With r²SCAN+rVV10, we obtain for the (100) surface plane of Ag2TeS (space group Cmc2_1, no. 36) (8.9 Å film) an EA of 4.01 eV.
With r²SCAN, we obtain for the (11-20) surface plane of ZrHgS2 (space group R-3m, no. 166) (7.2 Å film) an EA of 4.42 eV.
Calculations on the (101) surface of Rb2Hg2SnI4 (space group I4/mmm) (18.8 Å film) with GGA-PBEsol yield an EA of 4.15 eV.
With SCAN+rVV10, we obtain for the (010) surface plane of CdHg2Zn2Se5 (space group Imm2, no. 44) (8.3 Å film) an EA of 4.55 eV.
With SCAN+rVV10, we obtain for the (110) surface plane of Ge2STe (space group P2_1/m, no. 11) (16.4 Å film) an EA of 4.35 eV.
With HSE, we obtain for the (0001) surface of Li3As (space group P63/mmc) (11.7 Å film) an EA of 1.65 eV.
Calculations on the (11-20) surface plane of MgCu2Se2 (space group R-3m, no. 166) (7.8 Å film) with optB86b-vdW yield an EA of 4.35 eV.
Calculations on the (010) surface plane of In5N2AsSb2 (space group Cm, no. 8) (6.0 Å film) with r²SCAN+SOC yield an EA of 4.35 eV.
With HSE, we obtain for the (010) surface plane of NaMn3O6 (space group C2/m, no. 12) (4.2 Å film) an EA of 5.34 eV.
With LDA, we obtain for the (010) surface of Cd3S2Te (space group Imm2) (19.3 Å film) an EA of 4.86 eV.
Calculations on the (100) surface plane of Ba2Cu2Cd2S5 (space group C2/m, no. 12) (13.2 Å film) with GGA-PBEsol yield an EA of 2.60 eV.
With HSE12s, we obtain for Se substituting for S (next to 2 Te and 1 Zr) in a sheet of ZrTeS4 (1 in 48) (remark: doubtful: the cells may differ in a second way, such as a distortion that only some of them made, so their differences needn't come from the stated change) an EA of 4.66 eV.
Calculations on a 2D form of copper germanate (space group C2/m, no. 12) (1 layer) with EV93 (remark: not the ground state) yield an EA of 5.25 eV.
Calculations on the (100) surface plane of gadolinium(III) telluride (space group Pnma, no. 62) (11.9 Å film) with HISS yield an EA of 5.35 eV.
Calculations on the (11-20) surface plane of Mg2Pb3S4Se (space group R-3m, no. 166) (4.0 Å film) with HSEsol yield an EA of 2.70 eV.
With HSE, we obtain for the (100) surface plane of Zn5S3Se2 (space group Imm2, no. 44) (7.7 Å film) an EA of 3.22 eV.
Calculations on Fe_Mo (site 2 of 4) in a sheet of TiMo4S8Se2 (1 in 8) with HSE (remark: doubtful) yield an EA of 5.02 eV.
Calculations on a 2D form of Pt3Se4Te2 (space group Cm, no. 8) (2 layers) with LDA (remark: doubtful) yield an EA of 4.43 eV.
Calculations on the (11-20) surface plane of CuPt-ordered In2PAs (8.5 Å film) with HSE06@PBE yield an EA of 3.79 eV.
Calculations on the (110) surface plane of orthorhombic cadmium orthostannate (9.7 Å film) with r²SCAN yield an EA of 4.82 eV.
With HISS, we obtain for the (11-20) surface plane of InGa4P5 (space group R3m, no. 160) (7.8 Å film) an EA of 3.86 eV.
Calculations on the (100) surface of La2SnO5 (space group Pbam) (9.8 Å film) with r²SCAN+rVV10 yield an EA of 3.29 eV.
Calculations on the (001) surface of HgSe (space group Pmmn) (6.4 Å film) with HSEsol yield an EA of 4.31 eV.
With LDA, we obtain for the (11-20) surface of HgZn4S2Te3 (space group R3m) (6.2 Å film) an EA of 3.74 eV.